DFT results

At the DFT-PBEsol level, a H-on-O substitution (4-fold site) in InVO₄-V (1 in 32) shows a total magnetization of the cell of 0.996 μ_B and a maximum site-projected spin moment of 0.158 μ_B.
According to TPSS, a neutral vacancy on the Bi sublattice in LiSrBi (Pnma) (24-atom cell) has a total magnetization of the cell of 0.921 μ_B and a maximum site-projected spin moment of 0.027 μ_B.